Calculated properties

Ca2TiRuO6 (P4/mmm, no. 123) by DFT-LDA => elastic stiffness c33 442.6 GPa, elastic stiffness c44 66.78 GPa
PbCdSe2 (R-3m, no. 166), neutral V_Pb, 28-atom simulation cell by GGA-PBE => theoretical maximum gap around the Fermi energy 0.808 eV, theoretical energy gap between occupied and unoccupied states 0.000 eV
GaAlAs2 (Cm), Zn substituting for Ga (site 2 of 2), 1 in 9 by revPBE => theoretical maximum gap around the Fermi energy 1.207 eV, theoretical energy gap between occupied and unoccupied states 0.000 eV
NiZnSn2 (P-3m1, no. 164), with -2% equibiaxial strain applied parallel to (0001) by rev-vdW-DF2 => DOS within ~0.4 eV of EF 0.405 states/eV per atom
theta-aluminium oxide(100), t_film = 5.8 Å by PW91 => γ_surf 0.82 J/m2; vs experiment: Al2O3 (phase not stated): mean surface energy = 0.905 J/m² (polycrystal)
SnOS(001) (P2_13, no. 198), t_film = 11.5 Å by HSEsol => valence band maximum below the vacuum level 7.01 eV
boron nitride (BN) (P-6m2, no. 187), two-dimensional (2D) nanosheet, 2-layer-thick film by GGA-PBEsol (remark: doubtful) => CBM depth below vacuum 1.55 eV; vs experiment: BN (cubic, F-43m): electron affinity = -0.3 eV
ScZnAlO4 (R3m, no. 160) by rigid-ion Morse (force field) => polycrystalline shear modulus in the Voigt-Reuss-Hill approximation 72.03 GPa, Hill Young's modulus EH 193.1 GPa, elastic stiffness c11 295.1 GPa, elastic stiffness c12 162.0 GPa, elastic stiffness c13 151.2 GPa, elastic stiffness c33 292.0 GPa
W2MoS3Se3 (Cm, no. 8) by rev-vdW-DF2 => directionally averaged hole effective mass (harmonic mean) 0.745 m0
In3P2As(100) (I-4m2, no. 119), t_film = 4.2 Å by PBE+D4 => CBM depth below vacuum 3.60 eV
In2Al2AsSb3 (Pm, no. 6), neutral Al_In (site 4 of 4), 32-atom cell, μi = μi(pure element) by r2SCAN+rVV10+SOC (remark: doubtful: it includes the strain energy of another functional's geometry) => energy of formation -0.15 eV
CoCuSi2 (Pmc21) by GGA-PBEsol => length of lattice vector a 3.326 Å, cell length b 5.646 Å, lattice parameter c 5.179 Å, theoretical density 6.100 g/cm^3, average nearest-neighbor distance 2.276 Å, shortest interatomic distance d_min 2.240 Å
SnSi4CGe4 (Cm, no. 8), neutral V_Si (site 3 of 4), 30-atom cell, μi = μi(pure element) by GGA-PBEsol => energy of formation 0.96 eV
YSc4N5 (I4/m), (001) surface, 6.9 Å film by GGA-PBE => theoretical minimum direct energy gap 0.240 eV
MgLiBi(110) (F-43m, no. 216), t_film = 11.4 Å by BLYP (remark: doubtful) => DOS within ~0.2 eV of EF 0.116 states/eV per atom
CrB-type tungsten monoboride, neutral V_W, 28-atom simulation cell by GGA-PBEsol => average displacement of first-nearest-neighbor atoms away from the defect site -0.065 Å, max. displacement of host atoms 0.087 Å
ordered Hf0.5Zr0.5O2(100) (Pmmn, no. 59), t_film = 5.4 Å by GGA-PBE => CBM depth below vacuum 2.25 eV
ordered EuS0.5Te0.5 (P4/mmm, no. 123) by DFT-LDA => DOS within ~0.2 eV of EF 0.714 states/eV per atom, mean Fermi speed 1.324 10⁵ m/s, spin polarisation near the Fermi level 81.40 %, maximum atom-resolved spin moment 6.790 Bohr magnetons
rock-salt titanium monocarbide(001) (Fm-3m, no. 225), t_film = 6.4 Å by revPBE => DOS within ~0.2 eV of EF 0.190 states/eV per atom
BiVC2 (P3m1, no. 156) by PBE+D3(BJ) => length of lattice vector a 3.464 Å, lattice parameter c 11.79 Å, theoretical density 7.696 g/cm^3, average nearest-neighbor distance 2.103 Å, mean layer spacing 11.79 Å
BiSbSeTe2 (Cm, no. 8) by MACE-MPA-0 (machine-learned potential) => mean atomic volume 33.8 Å3/atom
CsCl-type RuTi(110), t_film = 13.1 Å by r2SCAN+rVV10 => DOS within ~0.2 eV of EF 0.577 states/eV per atom
CoPdSi2(100) (P2_1, no. 4), t_film = 9.3 Å by GGA-PBEsol => theoretical band gap 0.00 eV
Mo2S3Se (Cm) by rev-vdW-DF2 => directionally averaged hole effective mass (harmonic mean) 0.818 m0
chalcopyrite copper indium diselenide, neutral Cu_i, 32-atom cell, μi = μi(pure element) by PET-MAD-S 1.6 (machine-learned potential) => energy of formation 1.38 eV
Si2CGe (Cm), neutral Ge vacancy (site 3 of 3), 36-atom cell, from the pure elements by DFT-LDA (remark: doubtful) => energy of formation 0.99 eV
Ge2SSe3 (C2), As substituting for Se (site 1 of 2), 8.33% As by r²SCAN => length of lattice vector a 10.98 Å, cell length b 5.885 Å, lattice parameter c 5.777 Å, average bond length at the dopant site (2 nearest neighbors) 2.438 Å, relative change in volume per atom -0.902 %
Pt2Mo-type VNi2(001), t_film = 11.3 Å by GGA-PBEsol => average nearest-neighbor distance 2.474 Å, separation of the film's two opposite outermost atomic planes 9.906 Å, shortest interatomic distance d_min 2.472 Å
Cs4HFI2 (Cmmm, no. 65), Cl_F, substitution level 1/4 by GGA-PBE => length of lattice vector a 12.54 Å, cell length b 13.01 Å, lattice parameter c 4.382 Å, average bond length at the dopant site (4 nearest neighbors) 3.311 Å, relative change in volume per atom 2.172 %
MnVN2 (R-3m), (11-20) surface, 4.3 Å film by SevenNet-l3i5 (machine-learned potential) => γ_surf 1.63 J/m2
tetragonal bismuthyl chloride (P4/nmm, no. 129) by SevenNet-0+D3(BJ) (machine-learned potential) => formation energy -1.45 eV atom⁻¹; vs experiment: formation enthalpy = -1.26 eV/atom (298 K)
antifluorite Li2S (Fm-3m) by r²SCAN => theoretical minimum direct energy gap 5.073 eV